Simulation summary

When a complex of As at the N position and Ca at the Ga position (As_{N}–Ca_{Ga}) in alpha-gallium mononitride (charge +2, spin 1/2, about C1 symmetry, nucleus: N with 1 As at 1.88 Å, 2 Ga at 1.95 to 1.96 Å and 1 Ca at 2.22 Å, 1.88 Å from the atom with the most spin) is calculated with HSE06, the ¹⁴N Fermi contact hyperfine constant is 4.53 MHz, the axial part b of the ¹⁴N hyperfine interaction (A∥ = a_iso + 2b) is 5.81 MHz, the ¹⁴N nuclear quadrupole coupling constant is 3.89 MHz, the electric field gradient asymmetry parameter is 0.60, the spin-up minus spin-down electron count in the atom's Voronoi cell is 0.099 electrons and the s-orbital spin population in the atom's PAW sphere is 0.003 electrons.
When gaseous Sb(SiH3) (name: (silyl)antimony) is calculated with binary-encounter-Bethe (BEB) theory on G0W0 levels//ωB97X-D3(BJ) (remark: not checked against measurements), the electron-impact TICS at 70 eV is 9.94 Å², the electron-impact TICS at 100 eV is 8.92 Å², the electron-impact TICS at 200 eV is 6.31 Å², the electron-impact TICS at 500 eV is 3.39 Å² and the electron-impact TICS at 1000 eV is 1.98 Å².